Simulation summary

crystal & space group & theory & result \\
\hline
Mg3Zn2As4 & C2/m & DFT-r2SCAN & plasma frequency 2.00 eV; rms Fermi velocity 4.34 ×10⁵ m/s; resistivity times mean free path 58.4 ×10⁻¹⁶ Ω m²; lowest plasma frequency 1.53 eV; highest plasma frequency 2.21 eV; resistivity times mean free path along best axis 47.5 ×10⁻¹⁶ Ω m² \\
Zn₂PtCa₃ & Pnma, #62 & DFT-r2SCAN & plasma frequency 2.80 eV; rms Fermi velocity 3.57 ×10⁵ m/s; resistivity times mean free path 24.1 ×10⁻¹⁶ Ω m²; lowest plasma frequency 2.19 eV; highest plasma frequency 3.58 eV; resistivity times mean free path along best axis 16.2 ×10⁻¹⁶ Ω m² \\
Au₃PtSc₄ & Pmmm, #47 & DFT-r2SCAN & plasma frequency 5.47 eV; rms Fermi velocity 6.11 ×10⁵ m/s; resistivity times mean free path 10.6 ×10⁻¹⁶ Ω m²; lowest plasma frequency 5.32 eV; highest plasma frequency 5.74 eV; resistivity times mean free path along best axis 9.31 ×10⁻¹⁶ Ω m² \\
NaCl-type erbium monophosphide & - & DFT-r2SCAN & plasma frequency 2.05 eV; rms Fermi velocity 6.68 ×10⁵ m/s; resistivity times mean free path 79.9 ×10⁻¹⁶ Ω m² \\
Rh₁₂LaB₆ & R3̄m, #166 & DFT-r2SCAN & plasma frequency 3.16 eV; rms Fermi velocity 2.61 ×10⁵ m/s; resistivity times mean free path 14.0 ×10⁻¹⁶ Ω m²; lowest plasma frequency 3.04 eV; highest plasma frequency 3.40 eV; resistivity times mean free path along best axis 13.9 ×10⁻¹⁶ Ω m² \\
InZn₄Sr₂Si₃ & P4̄m2, #115 & DFT-r2SCAN & plasma frequency 4.27 eV; rms Fermi velocity 8.48 ×10⁵ m/s; resistivity times mean free path 26.2 ×10⁻¹⁶ Ω m²; lowest plasma frequency 1.31 eV; highest plasma frequency 5.14 eV; resistivity times mean free path along best axis 18.4 ×10⁻¹⁶ Ω m² \\
Sn₃PtIrRhLa₃ & P6̄, #174 & DFT-r2SCAN & plasma frequency 2.91 eV; rms Fermi velocity 3.92 ×10⁵ m/s; resistivity times mean free path 24.5 ×10⁻¹⁶ Ω m²; lowest plasma frequency 2.68 eV; highest plasma frequency 3.32 eV; resistivity times mean free path along best axis 17.2 ×10⁻¹⁶ Ω m² \\
KCePuS4 & Imma & r2SCAN+rVV10 & plasma frequency 0.20 eV; rms Fermi velocity 0.14 ×10⁵ m/s; resistivity times mean free path 219 ×10⁻¹⁶ Ω m²; lowest plasma frequency 0.12 eV; highest plasma frequency 0.29 eV; resistivity times mean free path along best axis 123 ×10⁻¹⁶ Ω m² \\
AgNi₂MnN & P4/mmm, #123 & DFT-r2SCAN & plasma frequency 2.20 eV; rms Fermi velocity 2.61 ×10⁵ m/s; resistivity times mean free path 30.2 ×10⁻¹⁶ Ω m²; lowest plasma frequency 2.01 eV; highest plasma frequency 2.29 eV; resistivity times mean free path along best axis 27.4 ×10⁻¹⁶ Ω m² \\
Rh₂RuHfB & P4/mmm, #123 & DFT-r2SCAN & plasma frequency 3.52 eV; rms Fermi velocity 3.22 ×10⁵ m/s; resistivity times mean free path 13.7 ×10⁻¹⁶ Ω m²; lowest plasma frequency 3.08 eV; highest plasma frequency 4.27 eV; resistivity times mean free path along best axis 9.54 ×10⁻¹⁶ Ω m² \\
Sc3Au4Ga4 & Immm & DFT-r2SCAN & plasma frequency 4.07 eV; rms Fermi velocity 5.20 ×10⁵ m/s; resistivity times mean free path 17.2 ×10⁻¹⁶ Ω m²; lowest plasma frequency 2.41 eV; highest plasma frequency 5.49 eV; resistivity times mean free path along best axis 10.2 ×10⁻¹⁶ Ω m² \\
K2Mo3As3 & P-6m2 & r2SCAN+rVV10 & plasma frequency 1.64 eV; rms Fermi velocity 2.75 ×10⁵ m/s; resistivity times mean free path 59.7 ×10⁻¹⁶ Ω m²; lowest plasma frequency 0.71 eV; highest plasma frequency 2.65 eV; resistivity times mean free path along best axis 25.8 ×10⁻¹⁶ Ω m² \\
Ni₂TiMg & P4/mmm, #123 & DFT-r2SCAN & plasma frequency 5.32 eV; rms Fermi velocity 4.54 ×10⁵ m/s; resistivity times mean free path 8.19 ×10⁻¹⁶ Ω m²; lowest plasma frequency 5.30 eV; highest plasma frequency 5.34 eV; resistivity times mean free path along best axis 7.53 ×10⁻¹⁶ Ω m² \\
Ga₂Ag₂Ba & I4/mmm, #139 & DFT-r2SCAN & plasma frequency 4.34 eV; rms Fermi velocity 6.28 ×10⁵ m/s; resistivity times mean free path 19.1 ×10⁻¹⁶ Ω m²; lowest plasma frequency 3.95 eV; highest plasma frequency 5.02 eV; resistivity times mean free path along best axis 16.3 ×10⁻¹⁶ Ω m² \\
Sn₂Au₂La & P4/nmm, #129 & DFT-r2SCAN & plasma frequency 4.40 eV; rms Fermi velocity 6.72 ×10⁵ m/s; resistivity times mean free path 18.1 ×10⁻¹⁶ Ω m²; lowest plasma frequency 3.41 eV; highest plasma frequency 4.82 eV; resistivity times mean free path along best axis 15.1 ×10⁻¹⁶ Ω m² \\
In₃ZnLa₂ & Fmmm, #69 & DFT-r2SCAN & plasma frequency 3.08 eV; rms Fermi velocity 3.99 ×10⁵ m/s; resistivity times mean free path 23.1 ×10⁻¹⁶ Ω m²; lowest plasma frequency 3.00 eV; highest plasma frequency 3.23 eV; resistivity times mean free path along best axis 21.5 ×10⁻¹⁶ Ω m² \\
Sn₄RhFeCa₂ & Amm2, #38 & DFT-r2SCAN & plasma frequency 3.62 eV; rms Fermi velocity 5.73 ×10⁵ m/s; resistivity times mean free path 23.0 ×10⁻¹⁶ Ω m²; lowest plasma frequency 3.21 eV; highest plasma frequency 3.90 eV; resistivity times mean free path along best axis 19.6 ×10⁻¹⁶ Ω m² \\
CrAcOSe₂ & C2/m, #12 & DFT-r2SCAN & plasma frequency 0.80 eV; rms Fermi velocity 2.27 ×10⁵ m/s; resistivity times mean free path 213 ×10⁻¹⁶ Ω m²; lowest plasma frequency 0.59 eV; highest plasma frequency 0.91 eV; resistivity times mean free path along best axis 184 ×10⁻¹⁶ Ω m² \\
Cd₂Eu & Imma, #74 & DFT-r2SCAN & plasma frequency 2.67 eV; rms Fermi velocity 3.17 ×10⁵ m/s; resistivity times mean free path 25.4 ×10⁻¹⁶ Ω m²; lowest plasma frequency 2.42 eV; highest plasma frequency 2.99 eV; resistivity times mean free path along best axis 22.6 ×10⁻¹⁶ Ω m² \\
LaPdAuSn & P-3m1 & DFT-r2SCAN & plasma frequency 4.35 eV; rms Fermi velocity 5.00 ×10⁵ m/s; resistivity times mean free path 14.5 ×10⁻¹⁶ Ω m²; lowest plasma frequency 3.10 eV; highest plasma frequency 4.86 eV; resistivity times mean free path along best axis 12.3 ×10⁻¹⁶ Ω m² \\
Co₂GeAs & P2₁/c, #14 & DFT-r2SCAN & plasma frequency 2.89 eV; rms Fermi velocity 4.47 ×10⁵ m/s; resistivity times mean free path 27.7 ×10⁻¹⁶ Ω m²; lowest plasma frequency 2.18 eV; highest plasma frequency 3.76 eV; resistivity times mean free path along best axis 17.0 ×10⁻¹⁶ Ω m² \\
Pu₂Cs₂F₇ & Cmmm, #65 & r2SCAN+U & plasma frequency 0.60 eV; rms Fermi velocity 0.72 ×10⁵ m/s; resistivity times mean free path 161 ×10⁻¹⁶ Ω m²; lowest plasma frequency 0.53 eV; highest plasma frequency 0.67 eV; resistivity times mean free path along best axis 124 ×10⁻¹⁶ Ω m² \\
AlZn₅Pt₆ & Immm, #71 & DFT-r2SCAN & plasma frequency 6.94 eV; rms Fermi velocity 12.0 ×10⁵ m/s; resistivity times mean free path 12.6 ×10⁻¹⁶ Ω m²; lowest plasma frequency 5.83 eV; highest plasma frequency 8.57 eV; resistivity times mean free path along best axis 8.30 ×10⁻¹⁶ Ω m² \\
Pd5Bi2Se2 & C2/m & DFT-r2SCAN & plasma frequency 3.42 eV; rms Fermi velocity 5.12 ×10⁵ m/s; resistivity times mean free path 22.7 ×10⁻¹⁶ Ω m²; lowest plasma frequency 2.19 eV; highest plasma frequency 4.03 eV; resistivity times mean free path along best axis 17.8 ×10⁻¹⁶ Ω m² \\
Al₉Pd₃Mg₂ & C2/c, #15 & DFT-r2SCAN & plasma frequency 3.42 eV; rms Fermi velocity 5.94 ×10⁵ m/s; resistivity times mean free path 27.0 ×10⁻¹⁶ Ω m²; lowest plasma frequency 2.72 eV; highest plasma frequency 3.86 eV; resistivity times mean free path along best axis 21.2 ×10⁻¹⁶ Ω m² \\
Pt₃La₂Sb & Fmmm, #69 & DFT-r2SCAN & plasma frequency 1.64 eV; rms Fermi velocity 3.63 ×10⁵ m/s; resistivity times mean free path 69.9 ×10⁻¹⁶ Ω m²; lowest plasma frequency 1.51 eV; highest plasma frequency 1.81 eV; resistivity times mean free path along best axis 55.7 ×10⁻¹⁶ Ω m² \\
WCr3 & P4/mmm & DFT-r2SCAN & plasma frequency 3.85 eV; rms Fermi velocity 6.12 ×10⁵ m/s; resistivity times mean free path 21.0 ×10⁻¹⁶ Ω m²; lowest plasma frequency 3.76 eV; highest plasma frequency 4.03 eV; resistivity times mean free path along best axis 19.7 ×10⁻¹⁶ Ω m² \\
AlTi₄CO₂ & P6₃/mmc, #194 & DFT-r2SCAN & plasma frequency 2.94 eV; rms Fermi velocity 2.58 ×10⁵ m/s; resistivity times mean free path 15.8 ×10⁻¹⁶ Ω m²; lowest plasma frequency 2.58 eV; highest plasma frequency 3.10 eV; resistivity times mean free path along best axis 14.1 ×10⁻¹⁶ Ω m² \\
Pt₂Zr₂Hf & P4/mbm, #127 & DFT-r2SCAN & plasma frequency 2.82 eV; rms Fermi velocity 2.30 ×10⁵ m/s; resistivity times mean free path 16.2 ×10⁻¹⁶ Ω m²; lowest plasma frequency 2.26 eV; highest plasma frequency 3.70 eV; resistivity times mean free path along best axis 10.2 ×10⁻¹⁶ Ω m² \\
Sc2Rh2Zn & C2/c & DFT-r2SCAN & plasma frequency 3.09 eV; rms Fermi velocity 3.36 ×10⁵ m/s; resistivity times mean free path 18.6 ×10⁻¹⁶ Ω m²; lowest plasma frequency 2.60 eV; highest plasma frequency 3.43 eV; resistivity times mean free path along best axis 15.1 ×10⁻¹⁶ Ω m² \\
InPtRhMn & I4̄m2, #119 & DFT-r2SCAN & plasma frequency 3.30 eV; rms Fermi velocity 6.29 ×10⁵ m/s; resistivity times mean free path 31.2 ×10⁻¹⁶ Ω m²; lowest plasma frequency 2.78 eV; highest plasma frequency 4.14 eV; resistivity times mean free path along best axis 21.5 ×10⁻¹⁶ Ω m² \\
Ag₄Ca₃Ba₂ & P2₁/c, #14 & DFT-r2SCAN & plasma frequency 2.19 eV; rms Fermi velocity 3.23 ×10⁵ m/s; resistivity times mean free path 35.1 ×10⁻¹⁶ Ω m²; lowest plasma frequency 2.01 eV; highest plasma frequency 2.38 eV; resistivity times mean free path along best axis 29.2 ×10⁻¹⁶ Ω m² \\